ZnMgGeO4 [No. 74] (uniaxial strain ε = +1% along [100]) was studied in MACE-MPA-0 (machine-learned potential), where its E_strain equals 0.663 meV atom⁻¹ and its σ (uniaxial, tension positive) equals 1.922 GPa.
Within PBE, Pb2SSe [R-3m] (-1.5% uniaxial strain along [1-100]) is found to have an E_strain of 1.173 meV atom⁻¹ and a σ (uniaxial, tension positive) of -0.859 GPa.
In4AuNi6Pd [No. 25] ((001) biaxial strain, ε = -0.8%) was studied in SevenNet-0 (machine-learned potential), where its E_strain equals 0.882 meV atom⁻¹ and its mean in-plane stress (negative in compression) equals -1.065 GPa.
ordered Ge0.6Si0.4 [No. 160] ((100) biaxial strain, ε = -1.5%) was studied in Tersoff (force field), where its E_strain equals 5.827 meV atom⁻¹ and its mean in-plane stress (negative in compression) equals -2.984 GPa.